DFT results

| formula | symmetry | functional | Fermi-level density of states [per eV per atom] |
|---|---|---|---|
| La4In3Sn | I4/mmm | DFT (r2SCAN) | 0.45 |
| SrYGe₃ | Cmcm | DFT (r2SCAN) | 0.43 |
| Ca₅Cu₂Ga | I4/mcm | DFT (r2SCAN) | 0.56 |
| Ba₂GaGeAs | P2₁/m | r2SCAN+rVV10 | 0.025 |
| ZrCuZn₅ | P4/mmm | DFT (r2SCAN) | 0.41 |
| LaAuBi₂ | P4/nmm | r2SCAN+rVV10 | 0.37 |
| Y₄SnS₂ | Cmcm | r2SCAN+rVV10 | 0.71 |
| ScNiPdSn | F4̄3m | DFT (r2SCAN) | 0.49 |
| Sc₂Au | P6̄2m | DFT (r2SCAN) | 0.56 |
| LaNi₂SnSb | P4/nmm | DFT (r2SCAN) | 0.69 |
| CoRh3 | P-6m2 | DFT (r2SCAN) | 1.11 |
| Sr3Zn9Ga2 | Immm | DFT (r2SCAN) | 0.40 |